DFT results

At the r2SCAN+rVV10 level, a surface O atom (bonded to 2 Al, and to Si of the adsorbate; 0.1 Å above the adsorbate-free surface's top heavy atom) beside reacted SiH2Cl2 (split into ClH2Si (on O) and Cl (on Al)) on clean amorphous Al2O3 (surface coverage 0.90 nm⁻²) (remark: one small patch, and a learned potential made the glass; other products may be lower) shows a shortest O–Al bond length of 1.83 Å, a d_max(O–Al) of 1.98 Å and a r(O_surf–Si_ads) of 1.66 Å.